the study of a defect (r2SCAN, against HSE06's band edges) predicts that interstitial Cu (Cuᵢ) in Al₂PSb (I4̄2d) has a defect formation energy at mid-gap under the most favorable growth conditions of 1.27 eV and an interstitial E_f at EF = Eg/2 (elemental chemical potential) of 1.18 eV.